Simulation summary

## film of cubic La2O3(110) on orthorhombic Sb2S3(100)
r2SCAN+rVV10 results
W_sep: 0.627 J m⁻²
d_min (film–substrate): 2.01 Å
interface dipole barrier: -1.89 eV

## film of orthorhombic Na3AgO2(001) on cubic Si(100)
r2SCAN+rVV10 results
W_sep: 1.83 J m⁻²
d_min (film–substrate): 1.64 Å
interface dipole barrier: -3.32 eV

## I-42d CuGaS2(103) on I-42d CuInS2(103)
r2SCAN+rVV10 results
W_sep: 1.76 J m⁻²
d_min (film–substrate): 2.30 Å
interface dipole barrier: -0.205 eV

## film of cubic HfW2(111) on cubic Ta(110), coincidence cell 3
r2SCAN+rVV10 results
W_sep: 6.19 J m⁻²
d_min (film–substrate): 2.59 Å
contact potential difference Φ(HfW2) − Φ(Ta): 0.0391 eV

## film of cubic Al(111) on hexagonal CaAgAs(10-10)
r2SCAN+rVV10 results
remark: this method failed a lab check: work of separation
W_sep: 1.65 J m⁻²

## film of cubic CdF2(110) on hexagonal GaN(11-20), coincidence cell 3
r2SCAN+rVV10 results
W_sep: 1.34 J m⁻²
d_min (film–substrate): 1.90 Å
interface dipole barrier: -1.15 eV

## film of cubic KZnF3(100) on cubic SrTiO3(100)
r2SCAN+rVV10 results
W_sep: 1.94 J m⁻²
d_min (film–substrate): 1.97 Å
interface dipole barrier: 1.61 eV

## film of cubic Cu(110) on tetragonal Pt2Si(101)
r2SCAN+rVV10 results
W_sep: 3.38 J m⁻²
d_min (film–substrate): 2.36 Å
contact potential difference Φ(Cu) − Φ(Pt2Si): -0.590 eV

## P4/mmm NbIr(110) on Im-3m W(110), fit 2
r2SCAN+rVV10 results
W_sep: 5.83 J m⁻²
d_min (film–substrate): 2.55 Å
contact potential difference Φ(NbIr) − Φ(W): -0.366 eV

## Pm-3m LaB6(111) on P63/mmc MgMoN2(10-10), fit 2
r2SCAN+rVV10 results
remark: this method failed a lab check: work of separation
W_sep: 1.52 J m⁻²

## film of cubic YbHg(100) on cubic Cu(100), coincidence cell 3
r2SCAN+rVV10 results
W_sep: 2.60 J m⁻²
d_min (film–substrate): 2.95 Å
contact potential difference Φ(YbHg) − Φ(Cu): -1.33 eV

## Fm-3m TiN(100) on I4/mmm Dy2O2Te(101)
r2SCAN+rVV10 results
remark: this method failed a lab check: work of separation
W_sep: 0.860 J m⁻²

## film of tetragonal InGaP2(100) [zincblende (110)] on cubic Na2Se(110)
r2SCAN+rVV10 results
W_sep: 0.589 J m⁻²
d_min (film–substrate): 2.75 Å
interface dipole barrier: 1.39 eV

## P-3m1 HfS2(0001) on Cmc21 K2S3(110)
r2SCAN+rVV10 results
W_sep: 0.266 J m⁻²
d_min (film–substrate): 3.22 Å
interface dipole barrier: 1.42 eV

## film of cubic Mo3Si(100) on hexagonal V2AlC(0001)
r2SCAN+rVV10 results
W_sep: 5.16 J m⁻²
d_min (film–substrate): 2.52 Å
contact potential difference Φ(Mo3Si) − Φ(V2AlC): -0.212 eV

## film of rhombohedral Ti5Al2C3(0001) on cubic TaN(100)
r2SCAN+rVV10 results
W_sep: 3.79 J m⁻²
d_min (film–substrate): 2.03 Å
contact potential difference Φ(Ti5Al2C3) − Φ(TaN): 1.74 eV

## film of rhombohedral Ti2O3(01-12) on cubic Cu(110), coincidence cell 2
r2SCAN+rVV10 results
W_sep: 1.58 J m⁻²
d_min (film–substrate): 2.00 Å
contact potential difference Φ(Ti2O3) − Φ(Cu): -1.67 eV

## film of monoclinic Ca3WO6(010) on cubic BP(110)
r2SCAN+rVV10 results
W_sep: 1.42 J m⁻²
d_min (film–substrate): 1.47 Å
interface dipole barrier: -1.76 eV

## film of cubic Ag(100) on rhombohedral Ca2AsI(10-14), coincidence cell 3
r2SCAN+rVV10 results
remark: this method failed a lab check: work of separation
W_sep: 0.928 J m⁻²

## film of hexagonal NbGe2(0001) on cubic Cu(111)
r2SCAN+rVV10 results
W_sep: 3.31 J m⁻²
d_min (film–substrate): 2.47 Å
contact potential difference Φ(NbGe2) − Φ(Cu): -0.517 eV

## film of cubic NiAl(110) on cubic ScRh3(110)
r2SCAN+rVV10 results
W_sep: 4.18 J m⁻²
d_min (film–substrate): 2.56 Å
contact potential difference Φ(NiAl) − Φ(ScRh3): 0.344 eV

## film of tetragonal TaAs(103) on cubic BeTe(110)
r2SCAN+rVV10 results
remark: this method failed a lab check: work of separation
W_sep: 0.373 J m⁻²

## Fm-3m Rh(111) on R-3m GaGeTe(0001)
r2SCAN+rVV10 results
remark: this method failed a lab check: work of separation
W_sep: 1.43 J m⁻²

## film of tetragonal Ba2OTe(001) on cubic KI(100)
r2SCAN+rVV10 results
W_sep: 0.419 J m⁻²
d_min (film–substrate): 3.60 Å
interface dipole barrier: -0.0888 eV